[PBEsol] cubic CPbY3 in Pm-3m: bulk modulus = 84 GPa
[PET-MAD-S 1.6 (machine-learned potential)] rhombohedral ordered Sr0.5Ca0.5Sn3 in R-3m: bulk modulus = 34 GPa
[r2SCAN] orthorhombic BaO8Sr5Zr in Immm: bulk modulus = 90 GPa
[SevenNet-l3i5 (machine-learned potential)] monoclinic PbS6SnSr4 in C2: bulk modulus = 50 GPa
[MACE-MPA-0 (machine-learned potential)] tetragonal N5Zr4 in I4/m: bulk modulus = 182 GPa
[r2SCAN] tetragonal La4PS2Se in I-4m2: bulk modulus = 79 GPa
[MACE-MPA-0 (machine-learned potential)] MgPt4Pd4 in I4/mmm: bulk modulus = 177 GPa
[PBEsol] Ga5N2P3 in Imm2: bulk modulus = 106 GPa
[PBEsol] orthorhombic Hf2PtRe in Cmmm: bulk modulus = 211 GPa
[SevenNet-l3i5 (machine-learned potential)] monoclinic C2CoCr4Ir3 in Cm: bulk modulus = 275 GPa
[PBEsol] tetragonal AuCu2Rh in P4/mmm: bulk modulus = 190 GPa
[MACE-MPA-0+D3(BJ) (machine-learned potential)] triclinic Ba3Cu4O6Sr in P1: bulk modulus = 48 GPa
[PBEsol] tetragonal Cr2N2TiW in P4mm: bulk modulus = 318 GPa
[PBEsol] Hg4SeS3 in Cm: bulk modulus = 57 GPa
[MEAM (force field)] rhombohedral CoNi4 in R-3m: bulk modulus = 201 GPa
[MACE-MPA-0 (machine-learned potential)] Cr6FeCoB4 in Amm2: bulk modulus = 223 GPa
[PBEsol] MgZnGe3O8 in Cm: bulk modulus = 156 GPa
[PBEsol] Li2TaO3 in C2/m: bulk modulus = 116 GPa
[r2SCAN] Nb2Pt2Ag5Pd3 in Cm: bulk modulus = 158 GPa
[PET-OMAD-S (machine-learned potential)] CsMgKTe2 in C2/m: bulk modulus = 12 GPa
[MACE-MPA-0 (machine-learned potential)] Ba3Zn4Ga2 in C2/m: bulk modulus = 26 GPa
[PET-OMat-S (machine-learned potential)] rhombohedral CrIn2O6Sc in R3: bulk modulus = 164 GPa
[MACE-MPA-0 (machine-learned potential)] tetragonal CoFeNi2Pt4 in I4/mmm: bulk modulus = 225 GPa
[rVV10] Zr3Se4Te2 in C2/m: bulk modulus = 31 GPa